CuRhZnZr in F222, No. 22
functional: DFT-PBEsol
average volume per atom: 14.9 A^3/atom

Co3Si4 in C2/m, No. 12
functional: DFT-PBEsol
average volume per atom: 12.2 A^3/atom